{"formula": "NiPdGe", "sg": "#189", "xc": "DFT (PBEsol)", "lowest optical phonon frequency at Γ (imaginary shown as negative) [cm⁻¹]": 96.44}
{"formula": "Ni3Pt2Co2", "sg": "#160", "xc": "SevenNet-l3i5 (machine-learned potential)", "lowest optical phonon frequency at Γ (imaginary shown as negative) [cm⁻¹]": 42.15}
{"formula": "Sc2SbTe", "sg": "P63/mmc", "xc": "DFT (PBEsol)", "lowest optical phonon frequency at Γ (imaginary shown as negative) [cm⁻¹]": 76.27}
{"formula": "LaPdMnGe2", "sg": "I-4m2", "xc": "SevenNet-l3i5 (machine-learned potential)", "lowest optical phonon frequency at Γ (imaginary shown as negative) [cm⁻¹]": 69.95}
{"formula": "In3Zr5", "sg": "#69", "xc": "PET-OMAD-S (machine-learned potential)", "remark": "doubtful: it relaxed to a cell whose proportions differ from the given one's by over 8%", "lowest optical phonon frequency at Γ (imaginary shown as negative) [cm⁻¹]": 75.81}
{"formula": "Ni2Pt2Co3Fe3", "sg": "#99", "xc": "SevenNet-l3i5 (machine-learned potential)", "lowest optical phonon frequency at Γ (imaginary shown as negative) [cm⁻¹]": 58.73}
{"formula": "Pb4MgS4Se", "sg": "#44", "xc": "DFT (PBEsol)", "lowest optical phonon frequency at Γ (imaginary shown as negative) [cm⁻¹]": -112.5}
{"formula": "CaInAs", "sg": "P4/nmm", "xc": "DFT (PBEsol)", "lowest optical phonon frequency at Γ (imaginary shown as negative) [cm⁻¹]": 45.04}
{"formula": "Sc7Y3", "sg": "#12", "xc": "DFT (PBEsol)", "lowest optical phonon frequency at Γ (imaginary shown as negative) [cm⁻¹]": 74.71}
{"formula": "SnIn2ZnSb4", "sg": "#121", "xc": "DFT (PBEsol)", "lowest optical phonon frequency at Γ (imaginary shown as negative) [cm⁻¹]": 38.25}
{"formula": "V3Ti", "sg": "#63", "xc": "PET-OMAD-S (machine-learned potential)", "lowest optical phonon frequency at Γ (imaginary shown as negative) [cm⁻¹]": 123.2}
{"formula": "CrCuSrAs2", "sg": "#119", "xc": "MACE-MPA-0 (machine-learned potential)", "lowest optical phonon frequency at Γ (imaginary shown as negative) [cm⁻¹]": 83.26}
{"formula": "NiCoZr2", "sg": "#11", "xc": "PET-OMat-S (machine-learned potential)", "lowest optical phonon frequency at Γ (imaginary shown as negative) [cm⁻¹]": 95.07}
{"formula": "Ru5CrSi4", "sg": "#123", "xc": "PET-OMat-S (machine-learned potential)", "remark": "not the ground state", "lowest optical phonon frequency at Γ (imaginary shown as negative) [cm⁻¹]": 61.82}
{"formula": "Zn3Ag4", "sg": "#139", "xc": "PET-MAD-S 1.6 (machine-learned potential)", "lowest optical phonon frequency at Γ (imaginary shown as negative) [cm⁻¹]": 59.97}
{"formula": "ordered TlBr0.8I0.2", "sg": "#12", "xc": "PET-OMat-S (machine-learned potential)", "lowest optical phonon frequency at Γ (imaginary shown as negative) [cm⁻¹]": 23.54}